First-principles data

[PBEsol] alpha-cobalt metal (space group P6_3/mmc, hexagonal) (remark: doubtful): N(E) within ~0.4 eV of E_F = 0.979 states/eV per atom, spin polarization around the Fermi energy = -46.90 %
[r²SCAN] monoclinic PdPtGeSi (space group Pc, monoclinic), SL with (m, n) = (2, 2): average distance from Pd to its 6 nearest neighbors = 2.553 Å, average distance from Pt to its 6 nearest neighbors = 2.556 Å
[revPBE+D3(BJ)+SOC] CdI2, sheet, two layers, parallel, I over a deeper I: calculated band gap = 2.06 eV
[PET-OMAD-S (machine-learned potential)] trigonal Al3SbAs2 (space group P3m1, trigonal): cell volume per atom = 24.9 Å^3/atom